Li5SeBr3 (No. 156) / GGA-PBE / magnetic moment per atom 0.0 μB per atom
LiMgGaH6 (No. 1) / GGA-PBEsol / magnetic moment per atom 0.0 μB per atom